Computed values

According to r2SCAN+D3(BJ), monoclinic P2TeSeS (C2/m, No. 12) has an electron effective mass m* of 0.31 m0.